First-principles data

We ran r2SCAN+rVV10 on 51.5ZnO-19.8In$_2$O$_3$-28.7SnO$_2$ glass (mol%) (remark: a learned potential made the glass; this method failed its lab check; its conductivities tend to be low) and found that its Allen-Feldman thermal conductivity (100 K) is 0.453 W/(m K), its Allen-Feldman thermal conductivity (150 K) is 0.587 W/(m K), its Allen-Feldman thermal conductivity (200 K) is 0.677 W/(m K), its Allen-Feldman thermal conductivity (250 K) is 0.739 W/(m K), its Allen-Feldman thermal conductivity (400 K) is 0.832 W/(m K) and its Allen-Feldman thermal conductivity (500 K) is 0.859 W/(m K).